{"formula": "amorphous SiO2 with 4.1 OH/nm²", "case": "reaction [C2H3O2]* + Ru(dmpd)2 → dmpd* + [C2H3O2]Ru(dmpd) (Ru(dmpd)2 = bis(2,4-dimethylpentadienyl)ruthenium) at a full inhibitor layer of acetic acid (bound by AcOH + OH* → C2H3O2* + H2O; 3.4 per nm²), less one molecule per cell,, 1.45 nm² cell", "xc": "rev-vdW-DF2//r2SCAN+rVV10", "remark": "not checked against measurements; a higher saddle may lie on the way; a lower path may exist; from a constrained structure, not a true saddle; one patch of a glass that a learned potential made; the slab has a lower form", "apparent activation energy relative to the separated reactants [eV]": 3.38, "activation barrier relative to the adsorbed state [eV]": 4.09}
{"formula": "W (110), bare", "case": "reaction MoCp2H2 → C10H11Mo* + H* (by C-H scission; MoCp2H2 = bis(cyclopentadienyl)dihydridomolybdenum) at a full inhibitor layer of butanethiol (bound by BuSH → C4H9* + S* + ½ H2; 2.7 per nm²), 1.48 nm² cell", "xc": "r2SCAN+rVV10", "remark": "not checked against measurements; the inhibitors move aside, over an unknown barrier; the top may be a constrained point on the way into the layer", "apparent activation energy relative to the separated reactants [eV]": 0.37}